r²SCAN+U run on melilite-type Ba2MnO7Si2 finished: band gap pressure coefficient = 18.1 meV/GPa, theoretical bandgap volume deformation potential αV = -1.59 eV, theoretical derivative of the smallest direct gap with respect to ln V = -1.44 eV, log-log slope of magnetic moment versus volume = 0.02, modulus of hydrostatic compression = 87.6 GPa
DFT (r2SCAN) run on Nb2RuAu (P4/mmm) finished: D(EF) = 0.69 per eV per atom
r²SCAN+rVV10 run on Br3CTh2 (C2/m) finished: theoretical direct band gap with SOC = 0.55 eV
r²SCAN+rVV10 run on Cl8H2HgPu (P-1) finished: E_hull = 44 meV per atom, cohesive energy of the solid = 2.91 eV/atom, theoretical density = 4.03 g/cm³, DFT+SOC formation energy = -1.282 eV/atom
DFT (r2SCAN) run on Ge3Sr2Zn5 (P4mm) finished: Bader volume averaged over Sr sites = 18.7 Å3, Bader volume averaged over Zn sites = 17.6 Å3, Bader volume averaged over Ge sites = 24.7 Å3
r²SCAN with spin–orbit coupling run on Cu2O2Pb (C2/c) finished: magnitude of the valence-band spin splitting = 0.00 meV, VB spin-splitting coefficient α = 0.00 eV Å, energy separation of the spin-split conduction bands = 0.00 meV, conduction-band spin-splitting coefficient α = 0.00 eV Å
DFT (r2SCAN) run on Cr2PdPt6 (C2/m) finished: heat of formation = -0.26 eV/atom
hybrid DFT (HSE06) run on C12H18BrNO3 (P21) finished: theoretical band gap = 4.43 eV
DFT (r2SCAN) run on HLi4Si2 (Cmmm) finished: reflectance (λ = 450 nm) = 33 %, reflectance (λ = 550 nm) = 32 %, reflectance (λ = 633 nm) = 28 %, reflectance (λ = 650 nm) = 27 %
r²SCAN+rVV10 run on S4Se2Ta2Ti (P3m1) finished: D(EF) = 0.34 per eV per atom
DFT (r2SCAN) run on In2PdSr2 (C2/m) finished: width of the photon-energy range with hyperbolic dispersion = 0.00 eV, mean imaginary part of the interband dielectric function from 800 to 2500 nm = 33
DFT (r2SCAN) run on Ca2HfP4Ta (P2/m) finished: CIELAB lightness L* = 68, CIE 1976 a* coordinate = 3, b* = 9, CIELAB chroma = 9